hexagonal layered ZnO with the atomic layers fixed flat, film constrained in plane to the (0001) net of the wurtzite phase, equibiaxial strain +1%
functional: DFT-LDA
remark: not checked against measurements
lattice constant a: 3.219 Å
lattice constant c: 4.729 Å

layered hexagonal (held flat) Al0.67Sc0.33N with Ga on 25% of the cation sites, stress-free, one quasi-random Al20Sc16Ga12N48 cell
functional: r2SCAN+rVV10
lattice constant a: 3.437 Å
lattice constant c: 4.378 Å